Computed values

| formula | space group | system | expt. | method | computed electronic band gap [eV] |
|---|---|---|---|---|---|
| ZnCdSeTe | P4̄m2, #115 | (4,4) superlattice | - | DFT-PBEsol | 0.56 |
| MgZnCd₂Te₄ | P4̄m2, #115 | (1,1) superlattice | - | HSE06@PBE | 1.99 |
| SrAl4 | I4/mmm | - | - | r2SCAN+rVV10 | 0.00 |
| InBNAs | R3m, #160 | - | - | DFT-PBEsol | 0.00 |
| L12 Ni₃Pt | - | - | - | revPBE | 0.00 |
| InGaAl2P4 | Pm | 1 + 1 superlattice | - | DFT (LDA) | 1.22 |
| In₂AlGaP₂As₂ | Pm, #6 | (3,3) superlattice | - | HSE03 | 1.00 |
| LaYO₃ | P3m1, #156 | (1,1) superlattice | - | SCAN | 4.50 |
| BiSbSTe₂ | - | two-dimensional (2D) nanosheet | - | hybrid DFT (HSE06) | 1.54 |
| tetragonal BaTiO₃ | P4mm, #99 | - | band gap = 3.3 eV (perovskite, approximate) | hybrid DFT (HSE06) | 3.18 |
| Zr₆AlSn | Pm3̄, #200 | - | - | rev-vdW-DF2 | 0.00 |
| Sb₂SeTe₂ | - | two-dimensional (2D) nanosheet, bilayer, one layer rotated by 180°, Te directly above Se | - | HSE06@PBE | 0.68 |
| LuTlPI | - | two-dimensional (2D) nanosheet, bilayer, one layer rotated by 180°, Tl directly above I | - | vdW-DF-cx | 1.29 |
| HfSTe | - | two-dimensional (2D) nanosheet | - | rSCAN | 0.00 |
| AgCuNiIn | P4/mmm, #123 | (1,1) superlattice | - | DFT (r2SCAN) | 0.00 |
| In3AlAs4 | Amm2 | - | - | r2SCAN+D4 | 0.35 |